LAK on r2SCAN geometries run on GaAs (space group F-43m) doped with 6.9×10²⁰ cm⁻³ Ge occupying 3.12% of the As sublattice, neutral dopants in a periodic supercell, undoped r2SCAN lattice parameters, without SOC (remark: the same calculation in HSE06 missed its lab check) finished: calculated shift in bandgap energy from the undoped to the doped crystal (host-like band edges) = -0.066 eV
LAK on r2SCAN geometries run on In₂O₃ (cubic, Ia-3) with 6.25% La occupancy of the In sublattice (1.9×10²¹ cm⁻³), r2SCAN cell dimensions of the dopant-free crystal, periodic neutral dopants on 6-coordinate sites with O ligands, local point group 2, spin-orbit effects excluded (remark: the same calculation in HSE06 missed its lab check; another form is close in energy, and other methods may prefer it; other states lie between the host-like edges) finished: calculated shift in bandgap energy from the undoped to the doped crystal (host-like band edges) = 0.290 eV
TASK on r2SCAN geometries run on GaN (P63mc) with Be on 2.08% of the Ga sites (9.2×10²⁰ cm⁻³), periodic array of neutral dopants, at the undoped r2SCAN lattice, no spin-orbit coupling (remark: the same calculation in HSE06 missed its lab check) finished: calculated shift in bandgap energy from the undoped to the doped crystal (host-like band edges) = 0.007 eV
HSE06 on r2SCAN geometries run on SnO2 (P42/mnm) with Br on 3.12% of the O sites (1.7×10²¹ cm⁻³), periodic array of neutral dopants, at the undoped r2SCAN lattice, site symmetry m, no spin-orbit coupling (remark: this method missed its lab check; another form is close in energy, and other methods may prefer it) finished: calculated shift in bandgap energy from the undoped to the doped crystal (host-like band edges) = -0.183 eV